| Compound | Symmetry | Case | Functional | Remark | Valence band maximum below the vacuum level [eV] |
|---|---|---|---|---|---|
| As₃BiSe₆ | P2₁/m | (010) facet, 5.7 Å thick film | HSE | - | 5.67 |
| ordered Mg₀.₂Cd₀.₈S₀.₆Te₀.₄ | I-4m2 | (100) facet, 4.3 Å thick film | AM05 | - | 5.45 |
| ordered WSe₀.₅Te₁.₅ | Cm | free-standing 2D crystal, number of layers: 3 | r2SCAN+SOC | doubtful | 3.99 |
| Ba₂SnTe₃ | P-3m1 | (11-20) facet, 11.9 Å thick film | HSE | - | 4.06 |
| BaCaZnAs2 | Cmc21 | (110) surface, 8.4 Å film | r²SCAN | - | 3.12 |
| As₂Sn₂Sr | R-3m | (11-20) facet, 8.4 Å thick film | MGGAC | - | 4.25 |
| I₆Li₂Te | R-3 | free-standing 2D crystal, 1L | PBEsol+D3(BJ) | - | 6.46 |
| CaMgGe | Pnma | (001) surface, 4.1 Å film | r²SCAN | - | 2.60 |
| PH4I | P4/nmm | sheet, 1 layer | vdW-DF-C09 | - | 6.40 |
| vacancy-ordered double perovskite cesium tellurium bromide | - | (111) facet, 12.6 Å thick film | HSE | - | 6.41 |
| Fr₂Se | Fm-3m | (110) facet, 11.9 Å thick film | GAM | - | 2.91 |
| CuV₂O₆ (copper metavanadate) | P-1 | (110) facet, 9.6 Å thick film | HISS | - | 9.94 |